Simulation summary

Pca2_1 ZrO2 (011) slab in vacuum (6 cation layers), polar axis: c, cell area: 38 Å², adsorbed H2O: 3 per face, H⁺ moved from positive to negative face: 1
functional: r2SCAN+rVV10
remark: not checked against measurements
mean bond length of O bound to 3 cations (at the polarization's negative face): 2.11 Å
mean Bader charge of O bound to 3 cations (at the polarization's negative face): -1.31 e
mean bond length of OH bound to 1 cation (at the polarization's negative face): 2.13 Å
mean Bader charge of OH bound to 1 cation (at the polarization's negative face): -0.68 e
mean bond length of OH bound to 2 cations (at the polarization's negative face): 2.24 Å
mean Bader charge of OH bound to 2 cations (at the polarization's negative face): -0.72 e

Si0.5Ge0.5(100)-(2×1) slab with every dimer atom bonded to a single H, etch step (*Ge)GeF3 + HF(g) + H2O(g) → *GeH + GeF4(g) + H2O(g) (HF breaking the last Ge-Ge back bond, with H2O as the proton's relay; once the site has reacted with 2 HF), 1.22 nm^2 surface supercell
functional: transition-state theory on HSE06-D3(BJ)//r2SCAN+rVV10
remark: r2SCAN+rVV10 missed its lab check on barriers; one random arrangement of the alloy
log10 of the rate constant of crossing the barrier in s⁻¹ (from the adsorbed state, 25 °C): -25.3
log10 of the rate constant of crossing the barrier in s⁻¹ (from the adsorbed state, 250 °C): -9.7
log10 of the rate constant of crossing the barrier in s⁻¹ (from the adsorbed state, 600 °C): -1.4